Calculated properties

| compound | symmetry | theory | remark | E_f [eV atom⁻¹] |
|---|---|---|---|---|
| tetragonal PdTa2 | P4/nmm, no. 129 | PET-MAD-S 1.6 (machine-learned potential) | - | -0.23 |
| tetragonal Zn2PdY3 | P4/mmm, no. 123 | optB88-vdW | doubtful: it includes the strain energy of another functional's geometry | -0.61 |
| tetragonal RhFeBaAs2 | I-4m2, no. 119 | PBEsol | - | -0.72 |
| Ba2CuGe2O7 | P-421m | PBEsol | - | -2.07 |
| MnPt3O8 | R-3m | r2SCAN+rVV10 | not the ground state | -0.92 |
| tetragonal Ag5HfMg4 | P4/mmm, no. 123 | HSE06 | doubtful: it includes the strain energy of another functional's geometry | -0.15 |
| Ti3FeRh2 | P4/mmm | r2SCAN+rVV10 | - | -0.61 |
| RuAl2 | Fddd | PBEsol | - | -0.69 |